* B-Nb2O5, Al interstitial (Al(i)): DD-RSH-CAM (remark: a lower state may be missing; this method missed its lab check) transition level above valence band (+3/+2) 4.08 eV, transition level below conduction band (+3/+2) 0.88 eV
* Mo(NMe2)4 adsorbed on bare Co(0001), undissociated, 0.68 molecules/nm²: rev-vdW-DF2 shortest bond from adsorbate Mo to surface Co 2.42 Å